First-principles data

Compound, Space group, Case, Method, Remark, Result
KCd2Hg2As3, #166, -, SCAN+rVV10, -, electronic DOS in a window of about ±0.2 eV centered on the Fermi energy 0.051 states/eV per atom
AuCu3, #25, -, PBEsol, -, electronic DOS in a window of about ±0.2 eV centered on the Fermi energy 0.294 states/eV per atom; average vF 9.326 10⁵ m/s
Nb3Co2Mo2, #166, -, r2SCAN, -, electronic DOS in a window of about ±0.2 eV centered on the Fermi energy 0.787 states/eV per atom; spin polarisation of the electronic states near the Fermi level 11.84 %; maximum local spin moment 1.816 μ_B
Ge4SiC5, #8, +1.5% axial strain in the [010] direction, r2SCAN, doubtful, electronic DOS in a window of about ±0.2 eV centered on the Fermi energy 0.075 states/eV per atom
BaCrS2, #129, (001) plane strained biaxially by -1.5%, WC, -, electronic DOS in a window of about ±0.2 eV centered on the Fermi energy 0.133 states/eV per atom; spin polarisation of the electronic states near the Fermi level 58.32 %; maximum local spin moment 3.576 μ_B
Zr3Au, #123, -, LDA, -, electronic DOS in a window of about ±0.2 eV centered on the Fermi energy 0.780 states/eV per atom; average vF 2.943 10⁵ m/s
PbCdSn2Se4, #139, -, SCAN+rVV10, -, electronic DOS in a window of about ±0.2 eV centered on the Fermi energy 0.052 states/eV per atom
YBi, #221, cell parameters taken from ScBi, rMS-RPBEl, -, electronic DOS in a window of about ±0.2 eV centered on the Fermi energy 1.062 states/eV per atom
ZrTaRu2, #123, +1.2% axial strain in the [100] direction, PBEsol, -, "electronic DOS in a window of about ±0.2 eV centered on the Fermi energy 0.864 states/eV per atom; average vF 3.260 10⁵ m/s; E(ε) − E(0) 1.824 meV per atom; σ (uniaxial, tension positive) 2.549 GPa"
In7Te, #225, -0.75% axial strain in the [110] direction, r2SCAN, "doubtful: the k-mesh, or the interpolation on it, may be too coarse", "electronic DOS in a window of about ±0.2 eV centered on the Fermi energy 0.349 states/eV per atom; E(ε) − E(0) 0.029 meV per atom; σ (uniaxial, tension positive) -0.187 GPa"
CrC, Fm-3m, -, r2SCAN, -, electronic DOS in a window of about ±0.2 eV centered on the Fermi energy 0.469 states/eV per atom; average vF 2.620 10⁵ m/s; spin polarisation of the electronic states near the Fermi level 74.72 %; maximum local spin moment 2.196 μ_B
Au2GeS3, #44, -, LDA, -, electronic DOS in a window of about ±0.2 eV centered on the Fermi energy 0.267 states/eV per atom
Ta2Mo2AgCu3, #99, -, PBEsol, -, electronic DOS in a window of about ±0.2 eV centered on the Fermi energy 0.800 states/eV per atom
CoPtNi2Ag4, I4mm, -, optB88-vdW, -, electronic DOS in a window of about ±0.2 eV centered on the Fermi energy 1.152 states/eV per atom; spin polarisation of the electronic states near the Fermi level -60.94 %; maximum local spin moment 1.772 μ_B
RhCoInAl, #216, -, PBEsol, -, electronic DOS in a window of about ±0.2 eV centered on the Fermi energy 0.638 states/eV per atom; average vF 3.233 10⁵ m/s; arithmetic mean of the Voigt and Reuss shear moduli 51.16 GPa; VRH Young's modulus 140.3 GPa; elastic modulus C11 217.8 GPa; elastic modulus C12 163.3 GPa
Cr2Ir3Pt3, #69, -, optPBE-vdW, -, electronic DOS in a window of about ±0.2 eV centered on the Fermi energy 0.999 states/eV per atom; spin polarisation of the electronic states near the Fermi level 51.99 %; maximum local spin moment 2.272 μ_B